First-principles data

[RPBE//rev-vdW-DF2] reaction MoCp(CO)* → Mo(CO)* + (Cp)* on Mo(111): activation barrier from the adsorbed reactant = 0.85 eV
[LAK + Landauer transport] interstitial C at the asymmetric 53° grain boundary (12 -10 -2 3)/(-4 -6 10 13) in hcp Ru, site ranked 104 of 123 from the most stable by a learned potential, 0.77 solute atoms per nm² (remark: the same calculation in r2SCAN missed its lab check on pure metals' clean boundaries): specific resistance added to the clean boundary's = -0.017 fΩ m², specific resistance = 0.779 fΩ m², mean electron reflection probability (incident from the (12 -10 -2 3) grain) = 51.6 %, mean electron reflection probability (incident from the (-4 -6 10 13) grain) = 58.9 %, Landauer conductance per area = 0.7101 ×10¹⁵ S/m²
[PBEsol ΔSCF on r2SCAN+rVV10 geometries] amorphous InGaZnO4 with 6.9 OH groups/nm², surface O atom (bonded to Zn and Ga, and to Al of the adsorbate; 0.4 Å below the adsorbate-free surface's top heavy atom) beside intact adsorbed AlMe2(OiPr), θ = 0.86 nm⁻² (remark: its lab check passed, but had no case like this; one small patch, and a learned potential made the glass; the surface is metastable, as it has a lower form; a bond of the surface opens): core-level O 1s binding energy (from the vacuum level of the adsorbate-free surface, calibrated to one measured line) = 535.21 eV, core-level O 1s binding-energy shift (relative to the substrate's own line) = 0.56 eV
[DFT-HSE06] quartz (silica) in P3221, #154, F–vacancy defect pair (F_O–V_Si), charge -2, spin 1/2, about C1 symmetry, nucleus: F with 1 Si at 1.57 Å, part of the defect, 2.68 Å from the atom with the most spin (remark: HSE06, which gave the structure, may spread the hole too far; in a test radical the isotropic part was over 25% off the all-electron value): principal ¹⁹F hyperfine value (smallest in size) = -7.37 MHz, principal ¹⁹F hyperfine value (middle in size) = -14.1 MHz, principal ¹⁹F hyperfine value (largest in size) = -14.8 MHz, core-polarization part of the isotropic ¹⁹F hyperfine coupling = 0.31 MHz
[r2SCAN on HSE06 geometries] 4H-silicon carbide, N–vacancy defect pair (N_C–V_C), 4H polytype, charge 0, spin 1/2, on the hexagonal site of C and the quasi-cubic site of C, about Cs symmetry, nucleus: N with 3 Si at 1.79 to 1.80 Å, part of the defect, 3.62 Å from the atom with the most spin (remark: in a test radical the isotropic part was over 25% off the all-electron value): isotropic ¹⁴N hyperfine coupling a = -2.51 MHz, axial ¹⁴N hyperfine coupling b (A∥ = a + 2b) = -0.18 MHz
[r2SCAN+rVV10] HCOOH(ads) on a-HfO2, OH site density 6.7 /nm², associative (non-dissociative) adsorption at 0.84 nm⁻² (remark: one small patch, and a learned potential made the glass; at best metastable, as a reacted form is lower in r2SCAN+rVV10): deformation energy of the surface = 0.31 eV, deformation energy of the adsorbate = 0.26 eV, interaction energy of the deformed adsorbate and surface = -1.81 eV, nonlocal dispersion term of the adsorption energy = -0.26 eV, zero-point energy change on adsorption = 0.02 eV, highest harmonic wavenumber of the adsorbate = 3041 cm-1
[RPBE//r2SCAN+rVV10] bare MgO(100), reaction Mg(HCOO)2* + 2 H* (on O) → Mg vacancy holding 2 H + Mg(HCOO)2(g) at a top Mg atom (originally bonded to 5 O), 1.41 nm² cell (remark: not checked against measurements; a state may be metastable): desorption energy of the etch product = 1.46 eV
[PBEsol at r2SCAN's lattice] zinc-blende SiGe, B–vacancy defect pair (B_Si–V_Si), alloy with long-range order, defect charge -1, defect symmetry Cs (remark: another spin is lower in r2SCAN): mean distance from B to 3 Ge neighbours (for the defect's B, 64-site cell, one k-point) = 2.122 Å